Calculated properties

Formula, Space group, Functional, Mean distance from Nb to its 7 nearest neighbours [Å], Mean distance from V to its 7 nearest neighbours [Å]
B₄NbV₃, "Cm, monoclinic", DFT-r2SCAN, 2.329, 2.300